BiFe2O5 (No. 55) by r²SCAN+U → enthalpy of formation -1.5 eV per atom
TiSnVO6 (No. 102) by r²SCAN+U → enthalpy of formation -2.5 eV per atom
CsTlZnB2O5 (P21/c) by DFT-r2SCAN → enthalpy of formation -2.1 eV per atom
Cd2Al2C (No. 166) by DFT-r2SCAN → enthalpy of formation 0.0 eV per atom